{"compound": "gallium aluminum phosphide (Ga3AlP4)", "space_group": "P-43m", "system": "substitutional ruthenium on the aluminum site (Ru_Al), an ordered alloy", "method": "DD-RSH-CAM", "d_min(Ru–P), q = +1 [angstrom]": 2.26, "displacement of Ru from the lattice site in charge state +1 [angstrom]": 0.01, "d_min(Ru–P), q = 0 [angstrom]": 2.27, "displacement of Ru from the lattice site in charge state 0 [angstrom]": 0.12, "d_min(Ru–P), q = -1 [angstrom]": 2.30, "displacement of Ru from the lattice site in charge state -1 [angstrom]": 0.00}